- KCl(110) (rock salt structure)–Ni(001) interface: r²SCAN+rVV10 spacing 2.25 Å